- ordered GaTe0.25Se0.75 (P63mc): TASK calculated bandgap 1.76 eV
- BaHf15O31 (P1): PBE0 mass density 9.70 g/cm3, energy above the convex hull of competing phases 90 meV atom⁻¹
- orthorhombic CrVO4 (Cmcm): r2SCAN, with HSE06's ε∞ wavenumber of the highest vibrational mode at the Brillouin zone center with TO–LO splitting 1010 cm-1, largest principal refractive index 2.18
- anti-Ruddlesden-Popper Sr4P2O (I4/mmm): r2SCAN+rVV10, averaged at 300 K ⟨mh*⟩ 1.16 m_0
- Cu2CdSiS4 (I-42m), temperature: 300: DFT-r2SCAN lattice contribution to the thermal conductivity at 300 K, maximized over direction (Boltzmann equation, r2SCAN functional) 4.74 W/m·K, mean κ_lat at 300 K with no phonon–isotope scattering (r2SCAN phonon BTE) 4.36 W/m·K, four-phonon scattering rate of heat-carrying phonons normalized to their total rate at 300 K (Boltzmann equation, r2SCAN functional) 16.6 %, thermal-conductivity-weighted median phonon mean free path at 300 K from r2SCAN BTE calculations 128.2 nm, κL along a at 300 K (BTE, r2SCAN) 4.74 W/m·K, lattice thermal conductivity along the b axis at 300 K (BTE, r2SCAN) 4.74 W/m·K
- AlAsO3 (R-3): DFT-HSE06 calculated lowest direct bandgap 5.84 eV
- Ti2NbO6 (P42/mnm): DFT-r2SCAN shear elastic modulus 107 GPa, modulus of elasticity 277 GPa
- ScFe4Si2(210) slab (Pnnm): DFT-r2SCAN surface formation energy 2.27 J/m^2
- CaAgZn(31-2) slab (C2/m): DFT-r2SCAN surface formation energy 0.77 J/m^2
- ZrGe2O6 (P42/mnm): Boltzmann equation in r2SCAN proportion of κL due to wave-like phonon tunnelling at 300 K (Boltzmann equation, r2SCAN) 7.85 %, max-to-min anisotropy ratio of the phonon thermal conductivity at 300 K from r²SCAN BTE calculations 1.20, lowest directional κL at 300 K (r2SCAN) 9.00 W/m·K, mean relative spectral width of the phonon modes at 300 K from Boltzmann transport theory at the r²SCAN level 2.26 %, isotropic average of the lattice thermal conductivity tensor at 300 K (Boltzmann transport, r2SCAN meta-GGA) 9.61 W/m·K
- NdScGe (I4/mmm): DFT-r2SCAN (remark: 4f moments left out) maximum on-site magnetic moment 0.25 μB, magnetic polarization J 0.16 T, magnitude of the spin polarization at the Fermi level 48 %, ferromagnetic stabilization energy relative to the lowest competing magnetic order 15 meV per magnetic atom
- Na2CdGeO4 (I-4): r2SCAN, for one domain at 0 K magnitude of the longitudinal piezoelectric coefficient d33 along c 0.0 pC/N
- Pr2Ni2Cd (P4/mbm): anisotropic Eliashberg theory in r2SCAN superconducting transition temperature from anisotropic Eliashberg theory with the r2SCAN functional 0.6 K
- KSmPdO3 (C2/m): DFT-HSE06 (remark: 4f moments left out) net magnetization 0.00 μB/atom
- Sr3GaN3(0001) slab (P63/m): DFT-r2SCAN ionization potential (IP) 3.54 eV
- CaY2Te4(10-1) slab (P2/m): DFT-r2SCAN surface formation energy 0.40 J/m^2